full-Heusler LuPd$_2$Sn, shear strain of +0.75% between the [001] and [110] directions; PBEsol; calculated E$_{gap}$ 0.00 eV [expt.: unstrained LuPd2Sn (BiF3 type, Fm-3m): band gap 0 eV (a metal, no gap)]
ZnPdCuSn (I-4m2); PBEsol; enthalpy of formation -0.24 eV per atom
Be$_4$Se$_3$O (P$\bar{4}$3m), lattice parameters set to Be$_4$S$_3$O values; r2SCAN; average nearest-neighbor distance 1.850 Å; Se-site bond length averaged over the 4 nearest neighbours 2.118 Å
KNa$_2$Bi (Fm$\bar{3}$m); PBEsol; theoretical density 4.054 g cm⁻³; average nearest-neighbor distance 3.394 Å; unit-cell edge length a 7.839 Å; Bi-site bond length averaged over the 8 nearest neighbours 3.394 Å